Calculated properties

Compound; Symmetry; Case; Theory; Result
Rh; Fm-3m; randomly placed Pt atoms on Rh sites, 5.8 per 100 lattice sites; r2SCAN on PBEsol geometries; "estimated relative weight of Rh states in the Fermi-level PDOS 96 %; estimated relative weight of Pt states in the Fermi-level PDOS 4 %"
Ni₅Al₃; Cmmm; randomly distributed Al vacancies, defect site fraction 6.2/100 overall, 17% on Al sites, spin-polarized with FM initial guess; GGA-PBEsol; "estimated relative weight of Al states in the Fermi-level PDOS 3 %; estimated relative weight of Ni states in the Fermi-level PDOS 97 %"